Simulation summary

optB88-vdW//rev-vdW-DF2 predicts that scission of surface-bound CHC(O)CCHCO into surface-bound CHCC(CH)O and CO on Ir(100) (remark: not checked against measurements) has a surface reaction energy ΔE, each adsorbate in its own cell of -0.91 eV.